{"formula": "C₂FeMgO₆", "sg": "P1̄, #2", "xc": "GW (G0W0 from r2SCAN)", "computed minimum direct band gap [eV]": 4.41, "computed band-gap energy (incl. SOC) [eV]": 4.41, "Z_VBM": 0.72, "Z(CBM)": 0.73}
{"formula": "OsP₄Ru", "sg": "P2/m, #10", "xc": "HSE06", "computed minimum direct band gap [eV]": 1.81, "computed band-gap energy (incl. SOC) [eV]": 1.19, "computed direct band gap with SOC [eV]": 1.77}